Calculated properties

We ran PET-MAD, on structures that it relaxed and DFT didn't on the (114) surface of TmCuAs2 (space group I4/mmm) (remark: on (114), nearest to Cu) and found that its activation energy for dissociative chemisorption of H$_{2}$(g) (ML potential energies and geometries) is 0.38 eV, its ΔE‡(H$_{2}$* dissociation, MLIP//MLIP) is 0.54 eV and its energy of the H$_{2}$ dissociation transition state, optimised and evaluated with a machine-learned interatomic potential is 0.38 eV. When the (0001) Ti$_{3}$Sn$_{2}$C$_{2}$ surface (space group No. 164) is calculated with PET-MAD (on structures that it relaxed, not DFT), the activation energy for dissociative chemisorption of H$_{2}$(g) (ML potential energies and geometries) is 0.99 eV and the ΔE‡(H$_{2}$* dissociation, MLIP//MLIP) is 1.11 eV. We ran PET-MAD (on structures that it relaxed, not DFT) on the (121) Ca$_{3}$Mg$_{4}$Si$_{4}$ surface (space group No. 71) and found that its activation energy for dissociative chemisorption of H$_{2}$(g) (ML potential energies and geometries) is 0.26 eV. We ran PET-MAD (on structures that it relaxed, not DFT) on the (10$\bar{1}$2) ZrBeSi surface (space group No. 194) and found that its activation energy for dissociative chemisorption of H$_{2}$(g) (ML potential energies and geometries) is 0.00 eV and its ΔE‡(H$_{2}$* dissociation, MLIP//MLIP) is 0.12 eV. When the (100) Rh$_{2}$Sb surface (space group No. 62) is calculated with PET-MAD, on structures that it relaxed and DFT didn't (remark: on (100), with the saddle 0.67 eV below the gas), the activation energy for dissociative chemisorption of H$_{2}$(g) (ML potential energies and geometries) is 0.00 eV. We ran PET-MAD (on structures that it relaxed, not DFT) on the (001) GdRu$_{2}$P$_{2}$ surface (space group No. 139) and found that its activation energy for dissociative chemisorption of H$_{2}$(g) (ML potential energies and geometries) is 0.14 eV and its ΔE‡(H$_{2}$* dissociation, MLIP//MLIP) is 0.30 eV. We ran PET-MAD (on structures that it relaxed, not DFT) on the (001) surface of WReGa (space group P4/nmm) and found that its activation energy for dissociative chemisorption of H$_{2}$(g) (ML potential energies and geometries) is 0.61 eV. When the (10$\bar{1}$2) ScCuSn surface (space group No. 186) is calculated with PET-MAD (on structures that it relaxed, not DFT), the activation energy for dissociative chemisorption of H$_{2}$(g) (ML potential energies and geometries) is 0.00 eV and the ΔE‡(H$_{2}$* dissociation, MLIP//MLIP) is 0.07 eV.